{"compound": "vesignieite BaH2Cu3V2O10", "space_group": "C2/m", "system": "S_O (site 1 of 4), 1 out of 20", "method": "r²SCAN+D3(BJ)", "remark": "not the ground state", "substitutional energy [eV]": 2.60}
{"compound": "Hf2Nb2TiC5", "space_group": "R3m", "system": "Mn_Ti, 1 out of 4", "method": "MACE-MPA-0 (machine-learned potential)", "substitutional energy [eV]": 2.89}
{"compound": "ordered Sr0.5Ca0.5Si2", "space_group": "P-3m1", "system": "Cd_Ca, 1 out of 4", "method": "DFT (PBEsol)", "remark": "doubtful", "substitutional energy [eV]": 2.37}
{"compound": "YRh4CuGa2", "space_group": "P4/mmm", "system": "Sn substituting for Ga (14-fold site), 1 in 8", "method": "r²SCAN+D3(BJ)", "substitutional energy [eV]": -0.18}
{"compound": "WZ indium phosphide", "system": "Ge_P, 1 out of 18", "method": "DFT (PBEsol)", "substitutional energy [eV]": 1.44}
{"compound": "Mn3CoAl4", "space_group": "P4/mmm", "system": "Cd_Al (12-fold site), 1 out of 16", "method": "DFT-LDA", "remark": "doubtful: it includes the strain energy of another functional's geometry", "substitutional energy [eV]": 1.75}
{"compound": "A15 Nb3Ir", "system": "Rh_Nb, 1 out of 24", "method": "TM", "remark": "doubtful: it includes the strain energy of another functional's geometry", "substitutional energy [eV]": 0.18}
{"compound": "keatite (SiO2)", "space_group": "P43212", "system": "Se substituting for O (site 1 of 3), 1 in 24", "method": "MS-PBEl", "remark": "doubtful: it includes the strain energy of another functional's geometry", "substitutional energy [eV]": 4.34}